According to r²SCAN+rVV10, the etch step (*N)2(*NH)Hf(NH2) + HCl(g) → (*N)2(*NH)HfCl + NH3(g) (HCl replacing NH2; Hf in place of the reacting Si atom; the site also has a dative bond to *NH) on β-Si3N4(0001) with a mixed termination of 6.0 NH2 nm⁻² and 6.0 NH nm⁻² (1.50 nm² surface cell) (remark: this method missed its lab check on barriers; a barrierless path may exist; a higher saddle may lie on the way; the saddle covers only a later part of the step; the saddle covers only part of the step; the saddle may be that of another motion) has an E_a,rev (from adsorbed products) of 0.26 eV.